Calculated properties

BaGa₂Se₄(010) in No. 66, terminated by half a plane of Ba, with Se beneath, from the bulk band edges; r2SCAN+rVV10; VBM depth below vacuum: 4.19 eV
Y₆WO₁₂(0001) in No. 148, terminated by 3 O, with 3 O and 3 Y beneath, from the bulk band edges; hybrid DFT (HSE06); VBM depth below vacuum: 7.07 eV